Simulation summary

| formula | theory | Ta-Si bond length to the leaving ligand in the reactant [Å] | total Wiberg-Mayer bond index to the leaving ligand | relaxed bond force constant k_relaxed for the bond that dissociates [N/m] | Q_Bader(L), L = leaving ligand, reactant geometry [e] | electronic dissociation energy to frozen fragments [kJ/mol] |
|---|---|---|---|---|---|---|
| gas-phase reaction Ta(SiMe3)F4 → TaF4 + SiMe3 | PBE0-D3(BJ) | 2.653 | 0.85 | 131 | 0.16 | 267 |